First-principles data

With PBEsol, we obtain for a Ni atom occupying a Co lattice site (3-fold site) in CoAg (P-3m1) (25% Ni) a lattice constant a of 2.682 Å, a lattice constant c of 17.65 Å, a mean distance from the doped site to its 3 nearest neighbours of 2.383 Å and a change in volume per atom of 0.020 %. Calculations on the (110) Sc2SbTe surface (P4/mmm) (5.8 Å film) with HSE06 (remark: doubtful) yield a work function of 3.66 eV. With PBEsol, we obtain for In2GaAs3 (Cmc2_1) a volume of 26.3 Å³ per atom. With PBEsol, we obtain for the (010) surface of Ir3Zn2Ga (Cmmm) (12.7 Å film) a surface energy of 2.15 J/m². With PBEsol, we obtain for the (10-10) MgCdZnSe3 surface (P6_3mc) (10.8 Å film) a calculated band gap of 1.56 eV. With PBEsol+DMFT, we obtain for HfCo3Al2 (P-3m1) a largest lasting moment of a d shell in the paramagnet of 0.351 μB and a largest instantaneous moment of a d shell of 1.411 μB. With r2SCAN, we obtain for a neutral Se vacancy (6-fold site) in a sheet of In3Se4 (28-atom cell, In-rich) a formation energy of 1.02 eV. With PBEsol, we obtain for the (001) TaVB3 surface (Cmcm) (6.1 Å film) a work function of 4.76 eV. Calculations on Ba substituting for Rb in Rb2CdFCl3 (Immm) (1 in 10) with PBEsol yield a calculated widest gap near the Fermi level of 3.199 eV and a calculated gap between filled and empty levels of 0.000 eV. With PBEsol, we obtain for the (10-10) Hf2AlB6 surface (P6/mmm) (9.2 Å film) a work function of 4.34 eV. With PBEsol, we obtain for the (110) Ac2Cu2O5 surface (C2/m) (7.8 Å film) a surface energy of 0.92 J/m². Calculations on the (101) surface of VSn2 (I4/mcm) (4.1 Å film) with HSEsol yield a density of states within about 0.2 eV of the Fermi level of 0.369 states/eV per atom. Calculations on the (100) LaPdZnGa2 surface (I-4m2) (8.7 Å film) with HSE12s (remark: doubtful: it includes the strain energy of another functional's geometry) yield a surface energy of 1.17 J/m². With TM, we obtain for the (11-20) surface of CaZnSbH (R-3m) (10.8 Å film) a calculated band gap of 0.95 eV. Calculations on the (001) surface of NbIr2 (I41/amd) (12.0 Å film) with v2-sregTM yield a density of states within about 0.2 eV of the Fermi level of 0.719 states/eV per atom. Calculations on Sc3PdO (I4/mcm) with HISS yield a calculated band gap of 0.00 eV. With optB88-vdW, we obtain for the (110) Hf3MoRu2 surface (P4/mmm) (9.1 Å film) a work function of 4.72 eV. With r2SCAN+D4, we obtain for a neutral Zn-on-Be antisite (site 1 of 3) in Be3CdZn3S7 (R3m) (42-atom cell, from the pure elements) (remark: doubtful: it includes the strain energy of another functional's geometry) a formation energy of 0.17 eV. With r2SCAN, we obtain for the (10-10) HfIrGe surface (P6_3mc) (11.0 Å film) a mean distance to the nearest neighbour of 2.565 Å, a distance between the film's outermost nuclei of 9.776 Å and a shortest distance between two atoms of 2.408 Å. Calculations on a Ca atom occupying a Sr lattice site in SrMg4Ge3 (P4/mmm) (1 in 4) with MACE-MPA-0 (machine-learned potential) yield a substitution energy of 0.26 eV. With LDA, we obtain for the (010) Ga2S2Te surface (Cc) (6.9 Å film) an ionization potential of 5.54 eV. Calculations on the (110) Ba2CdAsBi surface (Cmc2_1) (4.6 Å film) with r2SCAN+D3(BJ)-ATM+SOC (remark: doubtful: it includes the strain energy of another functional's geometry) yield a surface energy of 0.58 J/m². With r2SCAN, we obtain for HfTiGe2O8 (P2) a lattice constant a of 4.554 Å, a lattice constant b of 5.452 Å and a lattice constant c of 4.906 Å. With r2SCAN+SOC, we obtain for a Ge atom occupying an Al lattice site in B2 CoAl (Pm-3m) (1 in 16) a substitution energy of 1.24 eV.